Q: What does BEEF-vdW give for a substitutional Ge impurity at the Ga site in MnAu2Ga (space group Fm-3m) (on 1 of 8 sublattice sites)?
A: The substitutional energy is 0.50 eV.

Task: estimate the DFT-LDA result for a substitutional As impurity at the Sn site in Ti3Sn (space group Pm-3m) (on 1 of 8 sublattice sites) (remark: doubtful: it includes the strain energy of another functional's geometry).
Answer: substitutional energy -1.00 eV

Task: estimate the HSE result for N substituting for S (next to 1 Cu and 3 Ti) in Cu2Ti3CrS8 (space group R-3m) (1 in 16) (remark: not the ground state).
Answer: substitutional energy 0.75 eV

Q: What does HSE give for Hf substituting for Nb (next to 12 Co, 1 Nb and 3 W) in TaNb2WCo8 (space group P3m1) (1 in 6) (remark: doubtful: it includes the strain energy of another functional's geometry)?
A: The substitutional energy is -0.44 eV.

Task: estimate the MACE-MPA-0 (machine-learned potential) result for a substitutional Sn impurity at the Si site (next to 1 Mo, 5 Pt and 2 Si) in MoPt2Si3 (space group Pmc21) (on 1 of 12 sublattice sites).
Answer: substitutional energy 1.08 eV

Q: What does r²SCAN give for Zr substituting for Hf in Hf2Pt9Zn (space group P4/mmm) (1 in 8)?
A: The substitutional energy is 0.14 eV.

Q: What does HSE give for a substitutional vanadium impurity at the Ge site in stannite Cu2ZnGeS4 (space group I-42m) (on 1 of 4 sublattice sites) (remark: doubtful: it includes the strain energy of another functional's geometry)?
A: The substitutional energy is -1.38 eV.

Q: What does r²SCAN give for a substitutional As impurity at the Al site in 2H delafossite CuAlO2 (on 1 of 8 sublattice sites)?
A: The substitutional energy is 7.95 eV.

Q: What does r2SCAN+D3(BJ)-ATM give for a substitutional In impurity at the Ga site in YCu4Ga (space group Cmmm) (on 1 of 6 sublattice sites)?
A: The substitutional energy is 0.68 eV.

Q: What does DFT-LDA give for a substitutional W impurity at the Mo site in V3Mo (space group Fm-3m) (on 1 of 8 sublattice sites) (remark: doubtful: it includes the strain energy of another functional's geometry)?
A: The substitutional energy is 0.07 eV.

Task: estimate the r²SCAN result for a substitutional Au impurity at the Sn site in 2H-SnS2 (on 1 of 9 sublattice sites) (remark: doubtful: it includes the strain energy of another functional's geometry).
Answer: substitutional energy 2.30 eV

Q: What does WC give for a substitutional Ta impurity at the Hf site in HfMoGa6 (space group P4/mmm) (on 1 of 4 sublattice sites) (remark: doubtful: it includes the strain energy of another functional's geometry)?
A: The substitutional energy is 0.89 eV.

Task: estimate the GGA-PBEsol result for a substitutional Zn impurity at the In site (site 2 of 2) in Sc9In3N2 (space group P-3m1) (on 1 of 6 sublattice sites).
Answer: substitutional energy 0.76 eV

Q: What does OFR2 give for Au substituting for Pd in YScPd (space group Pnma) (1 in 8) (remark: doubtful: it includes the strain energy of another functional's geometry)?
A: The substitutional energy is -0.17 eV.

Q: What does OFR2 give for Cr substituting for V in VPt9Pd2 (space group P4/mmm) (1 in 4) (remark: doubtful: it includes the strain energy of another functional's geometry)?
A: The substitutional energy is 0.79 eV.

Q: What does PET-MAD-S 1.6 (machine-learned potential) give for a substitutional Au impurity at the Zn site in Ti3WZn2 (space group P4/mmm) (on 1 of 8 sublattice sites)?
A: The substitutional energy is -0.39 eV.

Task: estimate the GGA-PBEsol result for a substitutional Pb impurity at the In site (site 2 of 4) in In4Ga3P3Sb4 (space group P1) (on 1 of 8 sublattice sites) (remark: doubtful).
Answer: substitutional energy 0.90 eV

Q: What does r2SCAN+D3(BJ) give for Cl substituting for O in LuAlB2O6 (space group R-3) (1 in 24)?
A: The substitutional energy is 6.79 eV.

Q: What does PET-OMAD-S (machine-learned potential) give for a substitutional Pd impurity at the Mo site (site 1 of 2) in delta-MoN (space group P63mc) (on 1 of 16 sublattice sites)?
A: The substitutional energy is 3.48 eV.

Task: estimate the HSE result for Y substituting for Zr in c-Zr3N4 (space group I-43d) (1 in 12) (remark: doubtful: it includes the strain energy of another functional's geometry).
Answer: substitutional energy 2.00 eV

Task: estimate the MACE-MPA-0 (machine-learned potential) result for Ag substituting for Au in CrMn2AuN (space group P2) (1 in 6) (remark: doubtful).
Answer: substitutional energy 0.51 eV

Q: What does DFT-LDA give for a substitutional Ti impurity at the Zr site in Sc2ZrAl6 (space group P6/mmm) (on 1 of 6 sublattice sites) (remark: doubtful: it includes the strain energy of another functional's geometry)?
A: The substitutional energy is 0.57 eV.

Task: estimate the HSE result for a substitutional Lu impurity at the Zr site in K2PbZrTe4 (space group P2/m) (on 1 of 4 sublattice sites) (remark: doubtful).
Answer: substitutional energy -0.67 eV

Q: What does HSE give for a substitutional F impurity at the B site in AlB2-type HfB2 (space group P6/mmm) (on 1 of 16 sublattice sites)?
A: The substitutional energy is 3.69 eV.